At the r²SCAN+rVV10 level, Nb2SnC MAX phase in P63/mmc shows a cell volume per atom of 16 Å³/atom.
According to r²SCAN+U, trigonal KLa2FeO4 in P-3m1 has a cell volume per atom of 19 Å³/atom.
At the r²SCAN level, rhombohedral CaMnTc2O6 in R3 shows a bulk elastic modulus of 192 GPa.
According to HSEsol, orthorhombic K2PdSe2 in Immm has a calculated minimum direct band gap of 2.38 eV, a ρ of 4.32 g cm⁻³ and an E_hull (compound itself excluded from the hull) of -51 meV atom⁻¹.
According to HSE06+D3, orthorhombic Zr2Sn2Se5S in Pmn2_1 has a magnetic moment of 0.0 μ_B/atom.
At the r²SCAN+D4 level, monoclinic P4Se4 in C2/c shows a ΔE_f of 0.0 eV/atom.
At the r²SCAN level, rhombohedral TlLaBr4 in R-3m shows a calculated band-gap energy of 3.4 eV.
According to r²SCAN+rVV10, tetragonal Na2Mn2BiAs in P4mm has a largest atomic magnetic moment of 4.04 μB, a volume magnetization μ_0M of 0.00 T and an E(lowest non-FM order) − E(FM) of -350 meV per magnetic atom.
At the r²SCAN+rVV10 level, orthorhombic NbI2BrCl in Pmmm shows a ΔE_f of -0.9 eV/atom.
According to r²SCAN+U, FeO in C2/m has a magnetic moment of 0.0 μ_B/atom.
According to G0W0@r²SCAN, triclinic Ba3P14 in P-1 (start: r²SCAN) has a minimum direct gap from r²SCAN-based G₀W₀ of 3.04 eV and a minimum direct gap minus fundamental gap from G0W0 on top of r2SCAN of 0.11 eV.
In experiments on PbSnF4 (P4/nmm), the density is 6.57 g/cm³ (tetragonal, X-ray density). According to r²SCAN+rVV10, alpha-PbSnF4 in P4/nmm has a ρ of 7.12 g cm⁻³, an E_hull (compound itself excluded from the hull) of -6 meV atom⁻¹ and an E_coh per atom of 4.21 eV/atom.
In the lab, CrF2 (distorted rutile, P21/c) shows an ordered moment of 4 μB (for Cr). At the PBE level, tetragonal CrF2 in P4/nbm shows a largest atomic magnetic moment of 2.56 μB, a volume magnetization μ_0M of 0.00 T and an E(lowest non-FM order) − E(FM) of -227 meV per magnetic atom.
At the HSE06 level, rhombohedral Ba4CaS5 in R-3m shows a calculated minimum direct band gap of 3.32 eV.
Experiment gives NiCo2O4 (spinel, Fd-3m) a saturation moment per atom of 0.214 μB (0 K). According to r²SCAN+U, monoclinic NiCo2O4 in P2_1/m has a largest atomic magnetic moment of 2.79 μB, a volume magnetization μ_0M of 0.00 T and an E(lowest non-FM order) − E(FM) of -85 meV per magnetic atom.
At the r²SCAN+U+rVV10 level, cubic VCl2 in Fd-3m shows a magnetic moment of 0.0 μ_B/atom.